Simulation summary

r2SCAN predicts that tetragonal PbSrNb2O6 (P4/mmm) ((001) plane strained biaxially by +1.2%) has a relative change in the (001) interplanar spacing of -0.807 %.

r2SCAN gives TiAlO3 (R3c) a D(E) averaged from about 0.2 eV below to about 0.2 eV above EF of 0.504 states/eV per atom, a spin polarisation in the vicinity of the Fermi level of 100 % and a highest spin magnetic moment among all atomic sites of 0.702 μB.